Calculated properties

Calculations on one H2 molecule in amorphous SiBCN with 8% H (modelled as Si28B24N54C8H10) (at one cell's bottleneck, in a ring of 5 Si, 2 B and 7 N atoms, centred 1.68 Å from the nearest atom of the undisturbed glass, closest contact H to H 1.81 Å) with PBE0-D3(BJ) on r²SCAN+rVV10 geometries (remark: not checked against measurements; the glass is a bond-switching model; for the intact gas, which may also react with the glass) yield a barrier to permeation (highest point of the easiest path through the glass, relative to the free gas) of 0.27 eV and a barrier to diffusion (highest point of the easiest path through the glass, relative to the lowest site) of 0.46 eV.
With binary-encounter-Bethe (BEB) theory on Hartree-Fock orbitals with an ωB97M-V threshold, we obtain for gaseous Ru(acac) (name: (acetylacetonato)ruthenium) (remark: not checked against measurements; Hartree-Fock's electronic state may differ from DFT's; a ground state's spin is unsure) a peak total electron-impact ionization cross section of 20.9 Å² and an electron energy at the peak of the ionization cross section of 79 eV.
With DFT (PBEsol), we obtain for the band of the rock of CH3 bonded to C (mixed with the C-C stretch of CH3 bonded to C; rock of CH3 bonded to N; the 4th highest in wavenumber of 4 such; 2 modes per cell) at the reacting site after the step Si-H* + Hf(NEtMe)4 → Si-Hf(NEtMe)3* + HNEtMe on Si(100)-(2×1) with the dangling bond of each dimer atom saturated by H (A_cell = 1.2 nm²) (remark: not checked against measurements; the product may have lower forms; rough, from few k-points) an infrared intensity (per cell, summed over both in-plane directions) of 82 km/mol.
With TASK on r²SCAN geometries, we obtain for Si3Ge (P-4m2) with Sn on 4.17% of the Si sites (1.5×10²¹ cm⁻³) (ordered alloy, periodic array of neutral dopants, site beside 2 Si and 2 Ge, at the undoped r2SCAN lattice, site symmetry mm2, no spin-orbit coupling) (remark: not checked against measurements; another form is close in energy, and other methods may prefer it) a number of free carriers per dopant in the host's bands of 0.00.